DFT results

At the vdW-DF3-opt1 level, CdI2-type HfSe2 (-1.6% axial strain in the [1-100] direction) shows a strain energy Es of 2.308 meV atom⁻¹ and a uniaxial normal stress (compression negative) of -1.878 GPa.
At the PET-MAD-S 1.6 (machine-learned potential) level, Ni2B (#140) (ε_biax = +1% in the (001) plane) shows a strain energy Es of 1.984 meV atom⁻¹ and an avg. in-plane stress (+ = tension) of 3.726 GPa.
At the vdW-DF2 level, GaIn2P3 (#119) (under biaxial strain of -2.25% in the (001) plane, other dimensions fixed) shows a strain energy Es of 9.586 meV atom⁻¹ and an avg. in-plane stress (+ = tension) of -2.736 GPa.
At the r2SCAN level, ZnLaPO (#166) (-4.5% axial strain along [11-20] at fixed cross-section) shows a strain energy Es of 22.87 meV atom⁻¹ and a uniaxial normal stress (compression negative) of -9.122 GPa.
According to rVV10, FeSi-type RuSi (#198) (-3% axial strain in the [001] direction) has a strain energy Es of 7.118 meV atom⁻¹ and a uniaxial normal stress (compression negative) of -5.888 GPa.
At the PET-MAD-S 1.6+D3(BJ) (machine-learned potential) level, 3R-InCuO2 (+0.5% axial strain in the [0001] direction) shows a strain energy Es of 0.254 meV atom⁻¹ and a uniaxial normal stress (compression negative) of 1.266 GPa.
According to PBEsol+D3(BJ), double perovskite La2MgGeO6 (+2% axial strain in the [11-20] direction) has a strain energy Es of 2.388 meV atom⁻¹ and a uniaxial normal stress (compression negative) of 4.744 GPa.
According to Tersoff (force field), Ge3Si7 (#160) (ε_biax = +0.75% in the (0001) plane) has a strain energy Es of 1.480 meV atom⁻¹ and an avg. in-plane stress (+ = tension) of 1.511 GPa.
According to PET-OMAD-S+D3(BJ) (machine-learned potential), SrCs2F4 (#139) (under biaxial strain of +1% in the (001) plane, other dimensions fixed) has a strain energy Es of 1.259 meV atom⁻¹ and an avg. in-plane stress (+ = tension) of 0.861 GPa.
According to r2SCAN+D3(BJ), rutile GeO2 (P42/mnm) (+3% shear strain between [001] and [110]) has a strain energy Es of 4.194 meV atom⁻¹ and a stress in shear of 4.849 GPa.
According to PET-OMat-S (machine-learned potential), chalcopyrite BeSiN2 (#122) (under biaxial strain of +1.5% in the (100) plane, other dimensions fixed) has a strain energy Es of 6.054 meV atom⁻¹ and an avg. in-plane stress (+ = tension) of 7.420 GPa.
At the TPSS level, Ge2Sn4Se5Te (#156) (ε_biax = -1.5% in the (11-20) plane) shows a strain energy Es of 3.114 meV atom⁻¹ and an avg. in-plane stress (+ = tension) of -1.290 GPa.
According to r2SCAN+D3(BJ)-ATM, Ba3Sc2Cu2O5S2 (I4/mmm) (-0.75% uniaxial strain along [001]) has a strain energy Es of 0.213 meV atom⁻¹ and a uniaxial normal stress (compression negative) of -0.562 GPa.
At the rigid-ion Morse (force field) level, Zn4Mg3O7 (#160) (under biaxial strain of +3% in the (0001) plane, other dimensions fixed) shows a strain energy Es of 19.55 meV atom⁻¹ and an avg. in-plane stress (+ = tension) of 8.229 GPa.
At the r2SCAN level, CdZn3Mg2S2Se4 (#1) (ε_biax = -3% in the (100) plane) shows a strain energy Es of 15.36 meV atom⁻¹ and an avg. in-plane stress (+ = tension) of -3.565 GPa.
According to MACE-MPA-0 (machine-learned potential), Al4NiLaGe2 (#166) (ε_biax = -1% in the (0001) plane) has a strain energy Es of 1.582 meV atom⁻¹ and an avg. in-plane stress (+ = tension) of -1.296 GPa.